DFT results

With DFT-HSE06, we obtain for the P_Si-Ti_Hf associate in hafnon (hafnium orthosilicate) (charge -3, spin 1, about C1 symmetry, nucleus: P with 3 O at 1.56 to 1.60 Å and 1 Si at 2.33 Å, part of the defect, 2.88 Å from the atom with the most spin) an integrated spin magnetization in the atom's Voronoi volume of 0.011 electrons, a N_p↑ − N_p↓ in the atom's PAW sphere of 0.001 electrons and a d contribution to the site's PAW-sphere spin magnetisation of 0.003 electrons. With DFT-HSE06, we obtain for Pd_Al in corundum (aluminium oxide) (charge -2, spin 1/2, about C1 symmetry, nucleus: Pd with 6 O at 2.07 to 2.43 Å, part of the defect and with the most spin) an integrated spin magnetization in the atom's Voronoi volume of 0.795 electrons, a N_p↑ − N_p↓ in the atom's PAW sphere of 0.003 electrons and a d contribution to the site's PAW-sphere spin magnetisation of 0.769 electrons. Calculations on Mo on C's site in C (space group Fd-3m) (charge +1, spin 1/2, about C2v symmetry, nucleus: C with 4 C at 1.52 to 1.55 Å, 3.97 Å from the atom with the most spin, mean of 4 alike) with r2SCAN on HSE06 geometries yield an integrated spin magnetization in the atom's Voronoi volume of 0.002 electrons. Calculations on W_Ga in ZB gallium(III) arsenide (charge 0, spin 1/2, about D2d symmetry, nucleus: Ga with 4 As at 2.45 to 2.46 Å, 8.02 Å from the atom with the most spin, mean of 4 alike) with PBEsol on HSE06 geometries (remark: the ground state is unsure) yield an integrated spin magnetization in the atom's Voronoi volume of 0.003 electrons. With DD-PBE0 on HSE06 geometries, we obtain for the Pt_Si-Sn_Si associate in diamond cubic elemental silicon (space group Fd3̄m, no. 227) (charge +1, spin 1/2, about Cs symmetry, nucleus: Si with 4 Si at 2.35 to 2.36 Å, 3.77 Å from the atom with the most spin) an integrated spin magnetization in the atom's Voronoi volume of 0.019 electrons. Calculations on Ir_Zr in monoclinic zirconium oxide (space group P2₁/c, no. 14) (charge -2, spin 1/2, about C1 symmetry, nucleus: Zr with 7 O at 2.05 to 2.22 Å, 3.58 Å from the atom with the most spin) with r2SCAN on HSE06 geometries (remark: this charge is never the stable one) yield an integrated spin magnetization in the atom's Voronoi volume of 0.002 electrons. With DFT-HSE06, we obtain for La on Zr's site next to Ti on Hf's site in HfZrO4 (space group Pc) (polar orthorhombic phase, Hf and Zr in alternate (001) planes, charge -2, spin 1/2, about C1 symmetry, nucleus: Ti with 7 O at 1.92 to 2.48 Å, part of the defect and with the most spin) an integrated spin magnetization in the atom's Voronoi volume of 0.901 electrons, a s-orbital spin population in the atom's PAW sphere of 0.005 electrons, a N_p↑ − N_p↓ in the atom's PAW sphere of 0.006 electrons and a d contribution to the site's PAW-sphere spin magnetisation of 0.866 electrons. With DD-PBE0 on HSE06 geometries, we obtain for Cr_Ge in germanium-I (at the measured lattice, charge 0, spin 1, about Td symmetry, nucleus: Ge with 3 Ge at 2.45 Å and 1 Cr at 2.48 Å, 2.48 Å from the atom with the most spin, mean of 4 alike) (remark: may be spin-contaminated) an integrated spin magnetization in the atom's Voronoi volume of -0.122 electrons. Calculations on Co_Si in zinc-blende SiGe (space group F4̄3m, no. 216) (an ordered alloy, charge 0, spin 1/2, about C3v symmetry, nucleus: Co with 4 Ge at 2.35 to 2.40 Å, part of the defect and with the most spin) with r2SCAN on HSE06 geometries (remark: may be spin-contaminated) yield an integrated spin magnetization in the atom's Voronoi volume of 1.614 electrons. Calculations on the N_O-Zn_Sn associate in tetragonal rutile stannic oxide (charge +2, spin 1/2, about C1 symmetry, nucleus: Sn with 6 O at 2.03 to 2.21 Å, 3.06 Å from the atom with the most spin) with PBEsol on HSE06 geometries yield an integrated spin magnetization in the atom's Voronoi volume of 0.012 electrons. With DD-PBE0 on HSE06 geometries, we obtain for K_Ga in α-gallium(III) nitride (charge 0, spin 1, about Cs symmetry, nucleus: K with 5 N at 2.35 to 3.05 Å, part of the defect, 2.35 Å from the atom with the most spin) an integrated spin magnetization in the atom's Voronoi volume of 0.080 electrons. With DD-PBE0 on HSE06 geometries, we obtain for the C_N-Si_N associate in beta-trisilicon tetranitride (charge +1, spin 1/2, on the N site with 3 Si at a mean 1.73 Å and the N site with 3 Si at a mean 1.73 Å, about C1 symmetry, nucleus: Si with 1 C at 1.88 Å and 3 Si at 2.21 to 2.32 Å, part of the defect and with the most spin) (remark: this charge is never the stable one) an integrated spin magnetization in the atom's Voronoi volume of 0.321 electrons. With r2SCAN on HSE06 geometries, we obtain for the Al_Hf-Al_Hf associate in HfO₂ (hafnium dioxide) (space group Pca2₁, no. 29) (charge -1, spin 1/2, about C1 symmetry, nucleus: Hf with 7 O at 2.05 to 2.33 Å, 3.48 Å from the atom with the most spin) (remark: this charge is never the stable one; the electron may be partly the host's own) an integrated spin magnetization in the atom's Voronoi volume of -0.001 electrons. Calculations on Co_Ti in rutile titania (space group P4₂/mnm, no. 136) (charge -1, spin 2, about D2h symmetry, nucleus: Co with 6 O at 1.97 to 2.01 Å, part of the defect and with the most spin) with PBEsol on HSE06 geometries (remark: the ground state is unsure) yield an integrated spin magnetization in the atom's Voronoi volume of 2.853 electrons. Calculations on the Sc_Al-Zr_Al associate in 2H-aluminium nitride (charge 0, spin 1/2, about C1 symmetry, nucleus: Sc with 4 N at 2.05 to 2.10 Å, part of the defect, 3.02 Å from the atom with the most spin) with r2SCAN on HSE06 geometries yield an integrated spin magnetization in the atom's Voronoi volume of 0.287 electrons. With r2SCAN on HSE06 geometries, we obtain for Si on C's site next to vanadium (V, which isn't a vacancy) on Si's site in 4H-SiC (space group P63mc) (4H polytype, charge -1, spin 1, on the quasi-cubic site of C and the quasi-cubic site of Si, about C3v symmetry, nucleus: Si with 4 C at 1.89 to 1.91 Å, 4.33 Å from the atom with the most spin) an integrated spin magnetization in the atom's Voronoi volume of 0.006 electrons.